{"formula": "HfBe2", "sg": "P6/mmm, no. 191", "case": "(11-20)-oriented surface, 9.4 Å thick film", "xc": "LDA", "density of states within about 0.2 eV of the Fermi level [states/eV per atom]": 0.960}
{"formula": "Ni4MnGe", "sg": "C2/m, no. 12", "case": "(100)-oriented surface, 7.5 Å thick film", "xc": "HSEsol", "density of states within about 0.2 eV of the Fermi level [states/eV per atom]": 0.213, "spin polarisation near the Fermi level [%]": -16.16, "largest spin moment on one atom [μB]": 3.896}
{"formula": "Cu3Ag2Co", "sg": "P-3m1, no. 164", "case": "(10-10)-oriented surface, 6.9 Å thick film", "xc": "HSE06", "remark": "doubtful: the cells may be in different spin or electronic states, so their differences needn't come from the stated change", "density of states within about 0.2 eV of the Fermi level [states/eV per atom]": 0.247, "spin polarisation near the Fermi level [%]": -12.87, "largest spin moment on one atom [μB]": 2.131}
{"formula": "UFeAs2", "sg": "P4/nmm", "xc": "LDA", "density of states within about 0.2 eV of the Fermi level [states/eV per atom]": 1.520, "largest spin moment on one atom [μB]": 0.000}